DFT results

BaAg2GeS4 in I222, #23 by PBEsol+D3 -> calculated bandgap 0.4 eV; vs experiment: BaAg2GeS4 (tetragonal, I-42m): band gap 2.12 eV
AgNaIn2Te4 in I-42m, #121 by HSE -> calculated lowest direct bandgap 1.046 eV, median optical excitation energy 4.615 eV
TlVN2 in Fd-3m, #227 by GGA-PBEsol -> theoretical density 6.852 g/cc, mean nearest-neighbour distance 2.179 Å, a-axis lattice constant 8.190 Å, average distance from the Tl site to its 20 nearest neighbors 3.456 Å
C12H14N4O6Hg in P-1, #2, on the lattice of C12H14N4O6Zn by HSE06+D3(BJ) -> calculated bandgap 3.6 eV